First-principles data

We ran ωB97M-V/SMD//B3LYP-D4 with no outer waters on [Cu(C6H5O2)(H2O)3]⁺(aq) (square pyramidal, doublet, ligand bound by 1 phenolic O and 1 phenolic OH, protonated at coordinated phenolic O; ligand, in any protonation state: catecholate) and found that its Wiberg bond order from Cu to the ligand's phenolic O is 0.32, its Wiberg bond order from Cu to the ligand's phenolic OH is 0.15, its lowest Wiberg bond order from Cu to water is 0.07 and its highest Wiberg bond order from Cu to water is 0.17.